Simulation summary

Within r2SCAN meta-GGA, orthorhombic LuTcN₃ (Pnma, No. 62) is found to have a volume per atom of 11.1 Å^3/atom. Within r2SCAN meta-GGA, the (116) surface of ThCr2Si2 (I4/mmm) is found to have a work function of 3.83 eV. orthorhombic WFe₃P₂ (Pmn2₁, No. 31) was studied in r2SCAN meta-GGA, where its largest atomic magnetic moment equals 2.78 Bohr magnetons, its Js equals 0.00 T, its absolute spin polarisation at the Fermi level equals 0.00 % and its min(E_non-FM) − EFM equals -12 meV per magnetic atom. monoclinic Na₂Li₂NiCo₂W₂O₁₁ (C2, No. 5) was studied in r2SCAN+U, where its bulk elastic modulus equals 68 GPa.